DFT results

At the HSE06 level, Ba2GaO4 (space group I4/mmm, no. 139) shows a volume of 15 Å³ per atom.
According to r2SCAN, NaAlGeO4 (space group I-4) has a lowest optical phonon at the zone centre (negative if imaginary) of 128.0 cm⁻¹, a mean electronic relative permittivity of 2.501, a long-wavelength refractive index (mean over directions) of 1.581 and a birefringence (extraordinary less ordinary index) of 0.012.